Calculated properties

formula	symmetry	theory	result
MnGeI4	C2/m	r2SCAN+rVV10	enthalpy of formation -0.56 eV atom⁻¹
AgCuZnGeTe4	I-4	r2SCAN+rVV10	computed bandgap 0.00 eV
AgZn2GaS4	I-42m	r2SCAN+rVV10	atomic volume 20.2 A^3/atom
Ca7CuV8O16	C2/m	r2SCAN+U	density 4.60 g cm⁻³; energy above the convex hull of competing phases 104 meV/atom; Fermi-level density of states 0.34 per eV per atom